BiCdO$_2$I (P2$_1$/m)
functional: HSE06
ΔE$_f$: -1.04 eV per atom

Li$_3$CrO$_4$Cl (P4/nmm)
functional: r2SCAN
ΔE$_f$: -2.11 eV per atom

VMoCl$_6$ (R-3)
functional: r2SCAN+U+rVV10
ΔE$_f$: -1.34 eV per atom

Cr$_2$WN$_4$ (Fd-3m)
functional: PBE
ΔE$_f$: -0.38 eV per atom

ScNbSe$_2$ (P6$_3$/mmc), spin-unpolarized
functional: r2SCAN
ΔE$_f$: -1.20 eV per atom

KB$_2$H$_7$ (Cm), spin-unpolarized
functional: PBE
ΔE$_f$: -0.24 eV per atom

Ba$_2$Fe$_6$Cu$_3$As$_7$ (Imm2)
functional: r2SCAN
ΔE$_f$: -0.35 eV per atom

LaRhIn (P-62m), spin-unpolarized
functional: r2SCAN
ΔE$_f$: -0.81 eV per atom

HfNbGaC (P3m1)
functional: r2SCAN
ΔE$_f$: -0.67 eV per atom

RaIBr (Pnma)
functional: r2SCAN+rVV10
ΔE$_f$: -2.33 eV per atom

Pd$_4$Au$_3$Hg (Im-3m)
functional: r2SCAN
ΔE$_f$: -0.16 eV per atom

LaPtAl (P-62m)
functional: r2SCAN
ΔE$_f$: -1.11 eV per atom

U$_2$FeP$_2$ (P6$_3$/mmc)
functional: PBE
ΔE$_f$: -0.85 eV per atom

SrCrF$_4$ (I4/mcm)
functional: r2SCAN
ΔE$_f$: -3.50 eV per atom

foordite (tin niobate)
functional: r2SCAN+rVV10
ΔE$_f$: -2.64 eV per atom

TlTiB2O5F (Cc)
functional: r2SCAN
ΔE$_f$: -2.65 eV per atom

ScTiFe2 (Fm-3m)
functional: r2SCAN
ΔE$_f$: -0.01 eV per atom

Pb$_2$TiVO$_6$ (I4mm)
functional: r2SCAN+U
ΔE$_f$: -2.31 eV per atom

LiWO$_2$ (F-43m)
functional: r2SCAN
ΔE$_f$: -1.89 eV per atom

SrCuSi$_3$ (I4mm)
functional: r2SCAN
ΔE$_f$: -0.28 eV per atom

Cr$_4$SiB$_4$ (P-4m2)
functional: PBE
ΔE$_f$: -0.46 eV per atom

YB$_2$Se (I4/mmm)
functional: PBE
ΔE$_f$: -0.67 eV per atom

Fe$_2$CoSi (R-3m)
functional: r2SCAN
ΔE$_f$: -0.31 eV per atom

joséite-B (Bi$_4$Te$_2$S)
functional: r2SCAN+D4
ΔE$_f$: -0.24 eV per atom